{"compound": "YScN2", "space_group": "P4/mmm, tetragonal", "method": "PW91", "remark": "doubtful: so small a gap may close between the k-points", "calculated Eg [eV]": 0.03}
{"compound": "ordered In0.25Al0.75N (11-20) surface", "space_group": "P3m1, trigonal", "system": "6.4 Å film", "method": "DFT (PBEsol)", "mean nearest-neighbour (NN) spacing [Å]": 1.861, "film thickness t from the outermost nuclear positions [Å]": 5.410, "separation of the closest pair of atoms [Å]": 1.783}
{"compound": "SnPbSe2", "space_group": "P4/mmm, tetragonal", "method": "TPSS", "mixing enthalpy with respect to Fm-3m PbSe and Fm-3m SnSe [meV/atom]": 6.907}
{"compound": "Na5LiCl4Br2", "space_group": "C2", "method": "DFT (PBEsol)", "mean Li–neighbor distance (6 nearest neighbors) [Å]": 2.720, "mean Na–neighbor distance (6 nearest neighbors) [Å]": 2.843}